First-principles data

With BEEF-vdW on rev-vdW-DF2 geometries, we obtain for an ordered monolayer of the thiol C10H5F17S (R-SH → RS* + ½ H2, R = 1H,1H,2H,2H-perfluorodecyl) on clean Cu(100) (molecular coverage 2.63 nm⁻², 1 per periodic cell) (remark: not checked against measurements; without the metal adatoms that real thiolates bind) a reaction energy per molecule (from the uncoated surface and the gas, negative if favourable) of -1.86 eV.

Calculations on an ordered monolayer of the phosphonic acid C6H7O3P (R-PO(OH)2 → RPO3H* + H*, R = phenyl, H* on a surface anion) on clean α-Al₂O₃(0001) surface (molecular coverage 2.56 nm⁻², 1 per periodic cell) with r2SCAN+rVV10 on rev-vdW-DF2 geometries (remark: not checked against measurements; protons moved, so the layer isn't quite the equation's product; includes a rearrangement of the surface) yield a reaction energy per molecule (from the uncoated surface and the gas, negative if favourable) of -4.93 eV.

With r2SCAN+rVV10 on rev-vdW-DF2 geometries, we obtain for an ordered monolayer of the thiol C12H10S (R-SH → RS* + ½ H2, R = biphenyl-4-yl) on clean TiN(100) surface (molecular coverage 4.48 nm⁻², 2 per periodic cell) (remark: not checked against measurements) a reaction energy per molecule (from the uncoated surface and the gas, negative if favourable) of -1.88 eV and a work function of the uncoated surface of 2.78 eV.

With optB88-vdW on rev-vdW-DF2 geometries, we obtain for an ordered monolayer of the carboxylic acid C3H6O2 (R-COOH → RCOO* + H*, R = ethyl, H* on a surface anion) on clean Cu₂O(111) surface (molecular coverage 4.84 nm⁻², 3 per periodic cell) (remark: not checked against measurements; a non-stoichiometric surface may be more stable; not every molecule is bonded to the surface; protons moved, so the layer isn't quite the equation's product; includes a rearrangement of the surface) a reaction energy per molecule (from the uncoated surface and the gas, negative if favourable) of -1.59 eV.

With rev-vdW-DF2, we obtain for an ordered monolayer of the thiol C11H24OS (R-SH → RS* + H*, R = 11-hydroxyundecyl, H* on a surface anion) on bare anatase TiO2(101) (3.45 molecules per nm², 2 per cell) (remark: not checked against measurements; protons moved, so the layer isn't quite the equation's product) a reaction energy per molecule (from the uncoated surface and the gas, negative if favourable) of -1.67 eV and a reaction energy per area (from the uncoated surface and the gas, negative if favourable) of -5.7 eV/nm².

Calculations on an ordered monolayer of the carboxylic acid C12H24O3 (R-COOH → RCOO* + ½ H2, R = 11-hydroxyundecyl) on clean Ru(0001) (molecular coverage 4.54 nm⁻², 2 per periodic cell) with optB88-vdW on rev-vdW-DF2 geometries (remark: not checked against measurements) yield a reaction energy per molecule (from the uncoated surface and the gas, negative if favourable) of -2.73 eV.

Calculations on an ordered monolayer of the thiol C6H5F9S (R-SH → RS* + ½ H2, R = 1H,1H,2H,2H-perfluorohexyl) on clean W(110) (molecular coverage 3.54 nm⁻², 1 per periodic cell) with r2SCAN+rVV10 on rev-vdW-DF2 geometries (remark: not checked against measurements) yield a reaction energy per molecule (from the uncoated surface and the gas, negative if favourable) of -3.05 eV and a work function of the uncoated surface of 5.02 eV.

With rev-vdW-DF2, we obtain for an ordered monolayer of the carboxylic acid C5H10O2 (R-COOH → RCOO* + H*, R = butyl, H* on a surface anion) on pristine (1̄11) facet of monoclinic-phase HfO₂ (molecular coverage 4.58 nm⁻², 2 per periodic cell) (remark: not checked against measurements) a reaction energy per molecule (from the uncoated surface and the gas, negative if favourable) of -2.29 eV and a reaction energy per area (from the uncoated surface and the gas, negative if favourable) of -10.5 eV/nm².

With optB88-vdW on rev-vdW-DF2 geometries, we obtain for an ordered monolayer of the alkene C14H12 (Si-H* + R-CH=CH2 → Si-CH2CH2R*, R = biphenyl-4-yl) on H–Si(111) (one H on each surface Si) (molecular coverage 3.13 nm⁻², 2 per periodic cell) (remark: not checked against measurements) a reaction energy per molecule (from the uncoated surface and the gas, negative if favourable) of -2.13 eV.

With rev-vdW-DF2, we obtain for an ordered monolayer of the carboxylic acid C5H10O2 (R-COOH → RCOO* + H*, R = butyl, H* on a surface anion) on pristine (001) facet of monoclinic-phase WO₃ (molecular coverage 3.69 nm⁻², 2 per periodic cell) (remark: not checked against measurements; protons moved, so the layer isn't quite the equation's product) a reaction energy per molecule (from the uncoated surface and the gas, negative if favourable) of -1.50 eV and a reaction energy per area (from the uncoated surface and the gas, negative if favourable) of -5.5 eV/nm².

Calculations on an ordered monolayer of the silanetriol C6H8O3Si (O-H* + R-Si(OH)3 → O-Si(OH)2R* + H2O, R = phenyl) on α-quartz SiO2(0001) with 9.7 geminal silanols per nm² (3.25 molecules per nm², 2 per cell) with r2SCAN+rVV10 on rev-vdW-DF2 geometries (remark: not checked against measurements; the silanes aren't cross-linked) yield a reaction energy per molecule (from the uncoated surface and the gas, negative if favourable) of -0.72 eV.

With r2SCAN+rVV10 on rev-vdW-DF2 geometries, we obtain for an ordered monolayer of the thiol C12H26S (R-SH → RS* + ½ H2, R = dodecyl) on clean Au(111) (molecular coverage 4.58 nm⁻², 1 per periodic cell) (remark: not checked against measurements; without the metal adatoms that real thiolates bind; without the herringbone reconstruction) a reaction energy per molecule (from the uncoated surface and the gas, negative if favourable) of -1.59 eV.

With optB88-vdW on rev-vdW-DF2 geometries, we obtain for an ordered monolayer of the thiol C11H24S (R-SH → RS* + ½ H2, R = undecyl) on bare Mo(110) (3.58 molecules per nm², 1 per cell) (remark: not checked against measurements) a reaction energy per molecule (from the uncoated surface and the gas, negative if favourable) of -3.65 eV.

Calculations on an ordered monolayer of the thiol C11H24OS (R-SH → RS* + ½ H2, R = 11-hydroxyundecyl) on bare Co(0001) (3.81 molecules per nm², 1 per cell) with rev-vdW-DF2 (remark: not checked against measurements) yield a reaction energy per molecule (from the uncoated surface and the gas, negative if favourable) of -2.61 eV, a reaction energy per area (from the uncoated surface and the gas, negative if favourable) of -9.9 eV/nm² and a work function of the uncoated surface of 5.22 eV.